Calculated properties

Compound; System; Theory; Remark; Spin moment change Δms of the FM slab on coating [μB per molecule]
clean Co(0001); ordered monolayer of the alkyne C14H26 (R-C≡CH → RCC* + ½ H2, R = dodecyl), 3.81 molecules per nm², 1 per cell; optB88-vdW on rev-vdW-DF2 geometries; "not checked against measurements; uncertain by about 0.2 μB"; -1.6